Calculated properties

compound, symmetry, system, method, remark, result
CaRhZn, C2/m, "neutral Ca vacancy, 36-atom cell, from the pure elements", vdW-DF-cx, doubtful: it includes the strain energy of another functional's geometry, formation energy 2.11 eV
(11-20) rhombohedral strontium indium phosphide SrIn2P2 surface, R-3m, slab thickness = 6.1 Å, WC, doubtful, work function 3.49 eV
(11-20) hexagonal mercury phosphide HgP2 surface, P63/mmc, slab thickness = 6.6 Å, PBEsol, -, computed band gap 0.00 eV
hexagonal intermetallic LaPd2Al3, P6/mmm, "neutral palladium on the aluminum site, 36-atom host supercell", PBEsol, -, density of states within about 0.4 eV of the Fermi level 0.523 states/eV per atom
(11-20) rhombohedral intermetallic MgLaPd4In2 surface, R-3m, slab thickness = 4.5 Å, PET-OMAD-S (machine-learned potential), -, surface energy 0.99 J/m2
Hf2PtSe3Te3, -, sheet, LDA, -, electron affinity 4.78 eV
(001) monoclinic magnesium gallium arsenide MgGaAs surface, C2, slab thickness = 15.0 Å, r2SCAN, -, mean distance to the nearest neighbour 2.560 Å; distance between the film's outermost nuclei 12.09 Å; shortest distance between two atoms 2.518 Å
Zn6S5Te, C2, "(100) surface, 11.6 Å film", HISS, -, computed band gap 3.37 eV
(001) monoclinic intermetallic YNiAu surface, P21/c, slab thickness = 3.4 Å, r2SCAN+rVV10, -, density of states within about 0.2 eV of the Fermi level 0.587 states/eV per atom
InAlAsSb, R3m, "neutral As vacancy (next to 3 Al and 1 In), 32-atom cell", PBEsol, doubtful, net spin moment of the cell 0.317 μB; largest spin moment on one atom 0.026 μB
orthorhombic La2Te3MoO12, Pnma, -, HISS, -, computed widest gap near the Fermi level 5.524 eV; computed gap between filled and empty levels 5.524 eV
SnGe2Si5, P-42m, -, PET-OMAD-S (machine-learned potential), -, bulk modulus 74 GPa
tetragonal intermetallic Ta5Pd, P4/mmm, -, EAM (force field), -, shear modulus (Hill average) 61.54 GPa; Young's modulus (Hill average) 166.6 GPa; elastic constant C11 242.3 GPa; elastic constant C12 161.7 GPa; elastic constant C13 163.4 GPa; elastic constant C33 240.8 GPa
beta-molybdenum digermanide, -, "gold on the germanium site, substituted fraction x = 1/18", PET-OMat-S (machine-learned potential), -, substitution energy 1.57 eV
Fe5Si, P-3m1, "Sn substituting for Si, 1 in 6", PBEsol, -, substitution energy 2.13 eV
(010) monoclinic ordered Cd0.6Hg0.4Se0.4Te0.6 surface, Cm, slab thickness = 4.5 Å, HSE06, -, ionization potential 5.84 eV
tetragonal CaMg2CdTe2Se2, I4/mmm, -, LDA, -, bulk modulus 59 GPa
Zr2AgAl, I4/mmm, -, PBEsol, -, lowest optical phonon at the zone centre (negative if imaginary) 115.1 cm⁻¹
tetragonal CsCdBr2Cl, P4/mmm, -, PBEsol, doubtful, hole mass (harmonic mean over directions) 0.464 m_e
monoclinic scandium zirconium antimonide Sc5ZrSb6, C2/m, -, PBEsol, -, volume 24.3 Å³/atom
(0001) trigonal lithium nickel oxide Li2NiO2 surface, P-3m1, slab thickness = 14.8 Å, WC, -, electron affinity 1.01 eV
rhombohedral magnesium cadmium mercury telluride Mg2CdHg4Te7, R3m, "neutral magnesium vacancy (site 2 of 2), 42-atom simulation cell, with respect to the elemental phases", r2SCAN+SOC, doubtful: it includes the strain energy of another functional's geometry, formation energy 3.44 eV
hexagonal intermetallic CaMg6Zn6, P6/mmm, "neutral calcium on the zinc site, 39-atom host supercell", r2SCAN, -, mean outward shift of the defect site's first shell of neighbours 0.162 Å; largest shift of a host atom 0.237 Å
tetragonal SnGe9Si2, P-4m2, "indium on the tin site, substituted fraction x = 1/4", LDA, -, computed gap between filled and empty levels 0.000 eV